With r2SCAN+rVV10, we obtain for P21/c HfO₂ with 9.38% of the cations replaced by Y and 9.38% by V (cell and ions relaxed to zero stress, single Hf₂₆Y₃V₃O₆₄ SQS cell) a mean Born charge of yttrium of 3.93 e, a mean Born charge of hafnium of 5.23 e, a mean Born charge of vanadium of 5.57 e and a mean Born charge of oxygen of -2.57 e.